First-principles data

| crystal | case | functional | remark | result |
|---|---|---|---|---|
| substitutional F at the O site in a-InGaZnO with In:Ga:Zn = 10:1:1 | at an O site originally bonded to In at 2.01 Å, In at 2.12 Å, In at 2.14 Å | DD-PBE0 | a learned potential made the glass; not checked against measurements; one site in one model | O vacancy filling energy relative to ½F2 (q = 0 empty, q = +1 filled, EF at the CBM, negative if exothermic) -3.74 eV; O vacancy filling energy relative to ½F2 (q = +2 empty, q = +1 filled, EF at the CBM, negative if exothermic) -4.63 eV |
| one F atom replacing one O atom in a-InGaZnO4 cooled at a rate of 3 K ps⁻¹ | at an O site originally bonded to Ga at 1.88 Å, Zn at 2.02 Å, Zn at 2.10 Å, In at 2.29 Å | HISS | a learned potential made the glass; not checked against measurements; one site in one model | O vacancy filling energy relative to ½F2 (q = 0 empty, q = +1 filled, EF at the CBM, negative if exothermic) -4.85 eV; O vacancy filling energy relative to ½F2 (q = +2 empty, q = +1 filled, EF at the CBM, negative if exothermic) -5.06 eV |
| substitutional N at the O site in a-InGaZnO with In:Ga:Zn = 3:1:1 | at an O site originally bonded to Ga at 1.83 Å, In at 2.07 Å, In at 2.20 Å | HISS | a learned potential made the glass; not checked against measurements, and a related check on crystals missed; one site in one model | O vacancy filling energy relative to ½N2 (q = 0 empty, q = -1 filled, EF at the CBM, negative if exothermic) 1.27 eV; O vacancy filling energy relative to ½N2 (q = +2 empty, q = -1 filled, EF at the CBM, negative if exothermic) 0.31 eV |
| substitutional Cl at the O site in a-InGaZnO with In:Ga:Zn = 2:1:1 | at an O site originally bonded to Ga at 1.84 Å, Zn at 1.86 Å, In at 2.14 Å | HISS | a learned potential made the glass; not checked against measurements; one site in one model; includes a lasting rearrangement of the glass | O vacancy filling energy relative to ½Cl2 (q = 0 empty, q = +1 filled, EF at the CBM, negative if exothermic) -2.34 eV; O vacancy filling energy relative to ½Cl2 (q = +2 empty, q = +1 filled, EF at the CBM, negative if exothermic) -2.74 eV |